formula  system  functional  remark  result
gaseous PtOF2  name: difluorooxoplatinum  binary-encounter-Bethe (BEB) theory on Hartree-Fock orbitals with an ωB97M-V threshold  not checked against measurements; Hartree-Fock's electronic state may differ from DFT's  total electron-impact ionization cross section at 12 eV 0.0106 Å²; total electron-impact ionization cross section at 15 eV 0.186 Å²; total electron-impact ionization cross section at 20 eV 1.16 Å²; total electron-impact ionization cross section at 30 eV 3.54 Å²; total electron-impact ionization cross section at 50 eV 6.05 Å²; total electron-impact ionization cross section at 70 eV 7.07 Å²
perovskite SrHfO3 with 1 Hf vacancy and 2 O vacancies in 8 formula units  lowest arrangement found, stress-free, space group P1, pseudocubic axes a ≤ b ≤ c, single domain at 0 K and fixed strain  DFT (PBEsol)  not checked against measurements  permittivity between fields of ±1 MV/cm (along b) 26.9; polarization induced by 1 MV/cm (along b, in the stiffer sense) 2.28 μC/cm²; energy density stored at 1 MV/cm (along b, in the stiffer sense) 1.13 J/cm³; polarization induced by 1 MV/cm (along b, in the softer sense) 2.31 μC/cm²; energy density stored at 1 MV/cm (along b, in the softer sense) 1.16 J/cm³
amorphous In-Ga-Zn-O (In:Ga:Zn = 1:1:2)  Zn atom (bonded to 4 O; 2.59 Å from the defect) (the higher in coupling of 2 such) at interstitial H (charge -1; as a hydroxyl; nearest metals Zn at 2.6 Å, Zn at 2.6 Å, Ga at 2.6 Å, Ga at 2.6 Å and In at 2.9 Å)  r2SCAN meta-GGA  such values missed their lab check; a learned potential made the glass; metals trap two of the electrons, and in HSE06 such forms are almost never as stable as charge +1; includes a lasting rearrangement of the glass  quadrupole coupling C_Q of ⁶⁷Zn 21.9 MHz; field-gradient asymmetry η 0.15
clean (110) surface of tungsten  surface W atom (bonded to 10 W, and to C of the adsorbate; level with the adsorbate-free surface's top heavy atom; one of 2 alike) beside the adsorbed product of the step Ru(dmbd)(CO)3 → Ru(dmbd)(CO)2* + CO* (dmbd = 2,3-dimethylbutadiene), coverage 0.88 per nm²  r2SCAN ΔSCF on r2SCAN+rVV10 geometries  its lab check passed, but had no case like this; the product may have lower forms  core-level W 4f7/2 binding energy (from the Fermi level, calibrated to one measured line) 30.98 eV; core-level W 4f7/2 binding-energy shift (relative to the substrate's own line) -0.41 eV; initial-state part of the W 4f7/2 shift (relative to the substrate's own line) -0.35 eV; final-state (screening) part of the W 4f7/2 shift (relative to the substrate's own line) -0.06 eV